DFT results

the gas-phase dissociation ZrHF → ZrF + H by r2SCAN-D4//ωB97X-D3(BJ) (remark: not checked against measurements; a ground state's spin is unsure) => ΔE_diss(0 K) 3.08 eV
gas-phase dissociation GaMe2(SiMe3) → GaMe(SiMe3) + CH3 by ωB97M-V//ωB97X-D3(BJ) (remark: not checked against measurements) => ΔE_diss(0 K) 3.12 eV
splitting of a free VO2F molecule into neutral VOF and O fragments by ωB97M-V//ωB97X-D3(BJ) (remark: not checked against measurements; unsure, as CCSD(T) disagrees) => ΔE_diss(0 K) 5.10 eV
gas-phase dissociation Pt(CO)2(CNMe) → Pt(CO)(CNMe) + CO, CNMe: methyl isocyanide by ωB97M-V//ωB97X-D3(BJ) (remark: not checked against measurements) => ΔE_diss(0 K) 0.79 eV
the gas-phase dissociation InMe(iBu) → In(iBu) + CH3 by B2GP-PLYP-D3(BJ)//ωB97X-D3(BJ) (remark: not checked against measurements) => ΔE_diss(0 K) 1.04 eV
Ru(NH2)2 + NH2 dissociation channel of the isolated Ru(NH2)3 molecule by B2GP-PLYP-D3(BJ)//ωB97X-D3(BJ) (remark: not checked against measurements; a ground state's spin is unsure) => ΔE_diss(0 K) 3.36 eV
splitting of a free CHBrI molecule into neutral CHI and Br fragments by PBE0-D3(BJ)//ωB97X-D3(BJ) (remark: not checked against measurements; a ground state's spin is unsure) => ΔE_diss(0 K) 3.33 eV
splitting of a free WCl4Br molecule into neutral WCl4 and Br fragments by ωB97M-V//ωB97X-D3(BJ) (remark: not checked against measurements) => ΔE_diss(0 K) 1.93 eV